Q: What does GGA-PBEsol give for RuCo7 [#123]?
A: The N(E) within ~0.2 eV of EF is 1.438 states/eV per atom, the electron spin polarization in an energy window around EF is -27.37 % and the largest single-site spin moment (m_max) is 1.699 μB.

Q: What does WC give for MnFe3Pd4 [#139]?
A: The N(E) within ~0.2 eV of EF is 0.893 states/eV per atom, the electron spin polarization in an energy window around EF is -68.68 % and the largest single-site spin moment (m_max) is 3.772 μB.

Task: estimate the GGA-PBE result for Mn3Ir [#194] (under uniaxial strain of -1.5% in the [1-100] direction).
Answer: N(E) within ~0.2 eV of EF 1.107 states/eV per atom, E(ε) − E(0) 3.149 meV per atom and stress along the uniaxial loading direction (positive for tension) -5.995 GPa

Task: estimate the GGA-PBE result for Ta2NbN3 [Cm].
Answer: N(E) within ~0.2 eV of EF 0.048 states/eV per atom

Task: estimate the GGA-PBE result for AgAl [R-3m].
Answer: N(E) within ~0.2 eV of EF 0.338 states/eV per atom and Fermi velocity averaged over the Fermi surface 10.24 10⁵ m/s

Q: What does LDA give for rock-salt titanium nitride (under uniaxial strain of -0.5% in the [110] direction)?
A: The N(E) within ~0.2 eV of EF is 0.405 states/eV per atom and the Fermi velocity averaged over the Fermi surface is 7.258 10⁵ m/s.

Q: What does r²SCAN give for NbW2Mo [Pmmm] (+2.25% shear strain between [100] and [001])?
A: The N(E) within ~0.2 eV of EF is 0.393 states/eV per atom, the Fermi velocity averaged over the Fermi surface is 7.885 10⁵ m/s, the E(ε) − E(0) is 2.401 meV per atom and the shear stress τ is 2.112 GPa.

Q: What does GGA-PBE give for PbV2SnO6 [#225]?
A: The N(E) within ~0.2 eV of EF is 0.350 states/eV per atom, the electron spin polarization in an energy window around EF is 14.06 % and the largest single-site spin moment (m_max) is 0.304 μB.

Task: estimate the r²SCAN result for MnCoPt3Ni3 [#115] (-1.5% (001) biaxial strain).
Answer: N(E) within ~0.2 eV of EF 1.169 states/eV per atom, electron spin polarization in an energy window around EF 15.55 % and largest single-site spin moment (m_max) 3.580 μB

Task: estimate the GGA-PBEsol result for AlGa3N2Sb2 [Cm].
Answer: N(E) within ~0.2 eV of EF 0.213 states/eV per atom

Q: What does r²SCAN give for PbGe9 [#8]?
A: The N(E) within ~0.2 eV of EF is 0.049 states/eV per atom.

Q: What does GGA-PBE give for Pb3Si5 [Amm2]?
A: The N(E) within ~0.2 eV of EF is 0.264 states/eV per atom.

Task: estimate the WC result for WGeSi [Cm].
Answer: N(E) within ~0.2 eV of EF 0.147 states/eV per atom

Task: estimate the LDA result for CrVS4 [#187] (applied [11-20]–[0001] shear of +4.5%).
Answer: N(E) within ~0.2 eV of EF 0.506 states/eV per atom and largest single-site spin moment (m_max) 0.000 μB

Task: estimate the r2SCAN+rVV10 result for HfMoN2 [#187] (+1.5% (11-20) biaxial strain).
Answer: N(E) within ~0.2 eV of EF 0.547 states/eV per atom

Task: estimate the rSCAN result for SbBN2 [#187].
Answer: N(E) within ~0.2 eV of EF 0.376 states/eV per atom and Fermi velocity averaged over the Fermi surface 3.640 10⁵ m/s

Task: estimate the GGA-PBE result for GaNbCGe [#156] (at a pressure of 1.5 GPa).
Answer: N(E) within ~0.2 eV of EF 0.427 states/eV per atom

Q: What does PBE+D3 give for AuZn2Ga2 [#37] (-1.5% (010) biaxial strain, out-of-plane dimension fixed) (remark: doubtful: the k-mesh, or the interpolation on it, may be too coarse)?
A: The N(E) within ~0.2 eV of EF is 0.293 states/eV per atom.

Q: What does PBE+D4 give for copper indium telluride (CuInTe2) [#12] (+1% (100) biaxial strain)?
A: The N(E) within ~0.2 eV of EF is 0.638 states/eV per atom, the Fermi velocity averaged over the Fermi surface is 5.988 10⁵ m/s, the E(ε) − E(0) is 1.260 meV per atom and the average of the two in-plane principal stresses (tension taken as positive) is 0.806 GPa.

Task: estimate the MS2 result for Cr3Si [Fm-3m] (+2% biaxial strain in the (110) plane) (remark: doubtful).
Answer: N(E) within ~0.2 eV of EF 0.418 states/eV per atom, Fermi velocity averaged over the Fermi surface 3.142 10⁵ m/s, electron spin polarization in an energy window around EF -96.17 %, largest single-site spin moment (m_max) 1.699 μB, E(ε) − E(0) 11.53 meV per atom and average of the two in-plane principal stresses (tension taken as positive) 7.815 GPa

Task: estimate the PBE+D3(BJ) result for GaAlNP [#25] (remark: doubtful).
Answer: N(E) within ~0.2 eV of EF 0.039 states/eV per atom

When NdTe (Fm-3m) is measured, the ordered moment is 1.1 μB (cubic, for Nd, 4.2 K).
Q: What does LDA give for rock-salt neodymium monotelluride?
A: The N(E) within ~0.2 eV of EF is 2.946 states/eV per atom, the Fermi velocity averaged over the Fermi surface is 0.741 10⁵ m/s, the electron spin polarization in an energy window around EF is 93.42 % and the largest single-site spin moment (m_max) is 3.873 μB.

Q: What does GGA-PBEsol give for IrPtGe2 [Pmn21] (at 3 GPa)?
A: The N(E) within ~0.2 eV of EF is 0.147 states/eV per atom.

Task: estimate the r²SCAN result for Zr5Te4 [#87].
Answer: N(E) within ~0.2 eV of EF 0.572 states/eV per atom